[DFT (r2SCAN)] Ba2PbCeO6 (I4/m): density = 7.25 g/cm³, energy above competing phases = -24 meV/atom, cohesive energy = 5.49 eV/atom
[DFT (PBE)] Ti2Pd4Ge3 (Amm2): density = 8.60 g/cm³, energy above competing phases = 86 meV/atom, cohesive energy = 4.63 eV/atom, states at Fermi level = 0.97 per eV per atom
[DFT (PBE)] defect chalcopyrite CdGa2Se4 (I-4): density = 4.99 g/cm³, energy above competing phases = -18 meV/atom, cohesive energy = 2.98 eV/atom; vs experiment: density 5.32 g/cm³ (defect chalcopyrite)
[DFT (r2SCAN)] NaCl3 (Pc): density = 1.93 g/cm³, energy above competing phases = 60 meV/atom, cohesive energy = 2.29 eV/atom
[DFT (r2SCAN)] Gd3Si2O6Cl5 (C2/m, No. 12): density = 4.16 g/cm³, energy above competing phases = 2 meV/atom, cohesive energy = 5.86 eV/atom
[DFT (r2SCAN)] GaRa4Te5 (C2/m, No. 12): density = 5.82 g/cm³, cohesive energy = 3.65 eV/atom
[DFT (r2SCAN)] MgKP (P6_3/mmc, No. 194): density = 1.90 g/cm³, energy above competing phases = 150 meV/atom, cohesive energy = 2.65 eV/atom
[DFT (r2SCAN)] Ho2Pd2Pb (P4/mbm): density = 11.33 g/cm³, energy above competing phases = -44 meV/atom, states at Fermi level = 0.52 per eV per atom
[DFT (r2SCAN)] LiV3O6 (C2): density = 4.45 g/cm³, cohesive energy = 5.86 eV/atom, states at Fermi level = 0.173 per eV per atom
[DFT (r2SCAN)] CuMoTi4 (P4/mmm, No. 123): density = 6.18 g/cm³, energy above competing phases = 81 meV/atom, cohesive energy = 4.73 eV/atom, states at Fermi level = 1.29 per eV per atom
[DFT (r2SCAN)] CoFeO5P (C2/c, No. 15): density = 4.28 g/cm³, energy above competing phases = 9 meV/atom, cohesive energy = 5.29 eV/atom
[DFT (r2SCAN)] InLuRbF7 (P6_3, No. 173): density = 5.27 g/cm³, energy above competing phases = 52 meV/atom, cohesive energy = 4.84 eV/atom
[DFT (r2SCAN)] K2HfO3 (C2/m): density = 5.53 g/cm³, energy above competing phases = 5 meV/atom, cohesive energy = 5.48 eV/atom
[DFT (r2SCAN)] CuNb2O6 (P21/c): density = 5.55 g/cm³, energy above competing phases = 31 meV/atom, cohesive energy = 6.14 eV/atom; vs experiment: CuNb2O6 (phase not stated): density 5.6 g/cm³
[r²SCAN+U] ThFeI5Cl (P1, No. 1): density = 4.72 g/cm³, energy above competing phases = 30 meV/atom
[DFT (r2SCAN)] Ba2B6O11 (Pm, No. 6): density = 4.15 g/cm³, cohesive energy = 6.60 eV/atom
[r²SCAN+rVV10] Tl2HgO2 (C2/m): density = 10.16 g/cm³, cohesive energy = 2.83 eV/atom
[DFT (r2SCAN)] Ga3Pt12Ba2Li2 (C2/m, No. 12), spin-unpolarized: density = 14.11 g/cm³, cohesive energy = 5.06 eV/atom, states at Fermi level = 0.433 per eV per atom
[DFT (r2SCAN)] NiFeLi4Si6 (P-3m1, No. 164), spin-unpolarized: density = 3.26 g/cm³, cohesive energy = 3.89 eV/atom, states at Fermi level = 0.382 per eV per atom
[DFT (PBE)] AlK2F5 (P4/mmm, No. 123): density = 2.42 g/cm³, energy above competing phases = -4 meV/atom, cohesive energy = 4.60 eV/atom; vs experiment: AlK2F5 (AlK2F5-2, orthorhombic Pbcn): density 2.959 g/cm³ (single crystal, 293 K, X-ray density, single-crystal X-ray diffraction)
[DFT (r2SCAN)] RhMgSi (Pnma, No. 62): density = 5.61 g/cm³, cohesive energy = 4.69 eV/atom, states at Fermi level = 0.37 per eV per atom
[DFT (PBE)] AlSbO4 (I4_1md, No. 109): density = 5.55 g/cm³, energy above competing phases = -98 meV/atom, cohesive energy = 5.13 eV/atom
[DFT (PBE)] Ti2VMo (F-43m): density = 6.47 g/cm³, energy above competing phases = 61 meV/atom, cohesive energy = 5.55 eV/atom, states at Fermi level = 2.05 per eV per atom
[DFT (r2SCAN)] CdTi2C MAX phase: density = 6.13 g/cm³, cohesive energy = 5.14 eV/atom, states at Fermi level = 0.46 per eV per atom